DFT results

Compound & Case & Functional & Remark & Lower limit of log10 of the uptake rate on oxidised Co over that on SiO2 (250 °C) & Upper limit of log10 of the uptake rate on oxidised Co over that on SiO2 (250 °C) \\
\hline
wurtzite CoO(0001) with 5.7 bridging OH per nm² (a model of cobalt's native oxide) versus amorphous SiO2 with 4.1 OH per nm² & initial uptake of MoCl5 after the inhibitor acetic acid (100 Pa; a full layer wherever it stays), P$_{prec}$ = 10 Pa & transition-state theory on r²SCAN+rVV10 (no better than guessing on published processes) & this method missed its lab check on sticking probabilities; first steps on ideal surfaces, not a film's selectivity; one patch of a glass that a learned potential made; the limits are for a further step that takes 1 s or no time; the slab has a lower form; this approach missed its lab check on selectivity; uptake on oxidised Co is rough & 2.9 & 17.6 \\